Calculated properties

With HSE, we obtain for SmBi2O4I in P4/mmm a high-frequency dielectric constant ε_∞ of 5.72, an index of refraction of 2.39, a linear birefringence of 0.200, a sub-gap reflectivity R of 0.168 and an electronic contribution to the polarizability of 22.1 Å³ per formula unit. Calculations on USb2O6 in C2/m with HSE yield a high-frequency dielectric constant ε_∞ of 4.73, an index of refraction of 2.18, a linear birefringence of 0.177, a sub-gap reflectivity R of 0.137 and an electronic contribution to the polarizability of 17.5 Å³ per formula unit.